Simulation summary

| crystal | case | method | remark | result |
|---|---|---|---|---|
| elementary step CCHCHCC* → CHCHC* + C2* over Al/Cu-terminated η2-CuAl(001) with lattice axes ordered b < c < a | - | r²SCAN+rVV10//rev-vdW-DF2 | the same calculation in rev-vdW-DF2 missed its lab check | activation barrier from the adsorbed reactant 1.72 eV |
| the reaction HCHO* → HCO* + H* on Ir(111) precovered with 1.9 hfac per nm² | 1.61 nm² cell, hfac: hexafluoroacetylacetonate | r²SCAN+rVV10//rev-vdW-DF2 | the same calculation in rev-vdW-DF2 missed its lab check on clean surfaces' barriers; the saddle is mainly another motion than the bond's breaking | activation barrier from the adsorbed reactant 0.20 eV; reverse activation barrier from the separately adsorbed products 0.82 eV |
| decomposition of surface-bound Mo(cyclo-C(CH2CH2)CHCHCHCH) to adsorbed Mo and adsorbed cyclo-C(CH2CH2)CHCHCHCH on molybdenum (110) | - | r²SCAN+rVV10//rev-vdW-DF2 | the same calculation in rev-vdW-DF2 missed its lab check; an adsorbate's ring lies on the surface, and has nearly left its metal; the barrier may be far too high, as the path may not begin at the reactant's lowest pose | activation barrier from the adsorbed reactant 0.52 eV |
| loss of one H atom from adsorbed CHCHCHCHCH to the Pt(111) surface, leaving CHCHCHCHC* and H* | - | r²SCAN+rVV10//rev-vdW-DF2 | the same calculation in rev-vdW-DF2 missed its lab check | activation barrier from the adsorbed reactant 0.42 eV |